{"compound": "Ti6PtIn", "space_group": "Pm-3", "system": "P = 6 GPa", "method": "PBEsol+DMFT", "largest paramagnetic-state d-shell local moment at long times [μB]": 0.221, "largest instantaneous d-electron local moment [μB]": 1.659, "quasiparticle mass enhancement 1/Z": 1.221}
{"compound": "NbAl6", "space_group": "C2/m", "system": "uniaxial ε_[001] = +1.6%, ε_⊥ = 0", "method": "PBEsol+DMFT", "largest paramagnetic-state d-shell local moment at long times [μB]": 0.086, "largest instantaneous d-electron local moment [μB]": 1.736, "quasiparticle mass enhancement 1/Z": 1.038}
{"compound": "Co11Si5", "space_group": "Pm-3m", "method": "PBEsol+DMFT", "largest paramagnetic-state d-shell local moment at long times [μB]": 1.566, "largest instantaneous d-electron local moment [μB]": 1.819}
{"compound": "Fe7Pd", "space_group": "I4/mmm", "system": "cell parameters taken from Fe7Ni", "method": "PBEsol+DMFT", "largest paramagnetic-state d-shell local moment at long times [μB]": 1.867, "largest instantaneous d-electron local moment [μB]": 2.391}
{"compound": "LaMnGe", "space_group": "P4/nmm", "system": "-2% uniaxial strain parallel to [001]", "method": "PBEsol+DMFT", "largest paramagnetic-state d-shell local moment at long times [μB]": 2.508, "largest instantaneous d-electron local moment [μB]": 2.985}
{"compound": "LTO La2CuO4", "system": "+1.5% uniaxial strain parallel to [010]", "method": "PBEsol+DMFT", "largest paramagnetic-state d-shell local moment at long times [μB]": 0.783, "largest instantaneous d-electron local moment [μB]": 0.916}
{"compound": "B2 RhTi", "space_group": "Pm-3m", "method": "PBEsol+DMFT", "largest paramagnetic-state d-shell local moment at long times [μB]": 0.195, "largest instantaneous d-electron local moment [μB]": 1.589, "quasiparticle mass enhancement 1/Z": 1.210}
{"compound": "VSn4S10", "space_group": "P-3m1", "method": "PBEsol+DMFT", "largest paramagnetic-state d-shell local moment at long times [μB]": 1.195, "largest instantaneous d-electron local moment [μB]": 1.990, "quasiparticle mass enhancement 1/Z": 2.131}
{"compound": "Fe4Rh", "space_group": "I4/m", "method": "PBEsol+DMFT", "largest paramagnetic-state d-shell local moment at long times [μB]": 2.078, "largest instantaneous d-electron local moment [μB]": 2.504}
{"compound": "D019 Ti3In", "space_group": "P63/mmc", "method": "PBEsol+DMFT", "largest paramagnetic-state d-shell local moment at long times [μB]": 0.234, "largest instantaneous d-electron local moment [μB]": 1.693, "quasiparticle mass enhancement 1/Z": 1.304}
{"compound": "CuAsSe4", "space_group": "I-4", "method": "PBEsol+DMFT", "largest paramagnetic-state d-shell local moment at long times [μB]": 0.038, "largest instantaneous d-electron local moment [μB]": 0.453, "quasiparticle mass enhancement 1/Z": 1.006}
{"compound": "Ba4Ru2SO7", "space_group": "C2/m", "method": "PBEsol+DMFT", "largest paramagnetic-state d-shell local moment at long times [μB]": 0.914, "largest instantaneous d-electron local moment [μB]": 1.761, "quasiparticle mass enhancement 1/Z": 1.916}